Computed values

## layered perovskite Rb2MgF4
DD-PBE0 results
remark: doubtful: the differences between the cells may be largely numerical noise or rounding
calculated band gap: 12.0 eV

## CdZn3SeTe3 [R3m]
N12 results
enthalpy of formation: -0.4 eV per atom

## Ba2SnPb3O6 [P1, triclinic]
LAK results
remark: doubtful: it includes the strain energy of another functional's geometry
enthalpy of mixing ΔH_mix from the C2/c end members BaSn2O3 and BaPb2O3: -6.653 meV per atom

## ordered Sn0.375Si0.125Ge0.5 [Pmm2, orthorhombic], at 3 GPa
DFT (LDA) results
calculated band gap: 0.0 eV

## In2BiSbS4 [P2/m]
DFT-PBEsol results
lowest optical phonon frequency at Γ (imaginary shown as negative): -38.70 cm-1

## In4BAs2PSb2 [Cm, monoclinic]
DFT-PBEsol results
lowest optical phonon frequency at Γ (imaginary shown as negative): 30.67 cm-1

## CuIn3P2Se2 [P-4m2, tetragonal]
OFR2 results
mean atomic volume: 25 Å^3/atom

## TiNbP2 [P-3m1, trigonal]
DFT-PBEsol results
mean atomic volume: 15 Å^3/atom